monoclinic Pb6S5Se in #12 / DFT-r2SCAN (remark: doubtful) / electron effective mass: 0.16 m_e
monoclinic AlYGaScN4 in #6 / DFT-PBEsol / electron effective mass: 0.31 m_e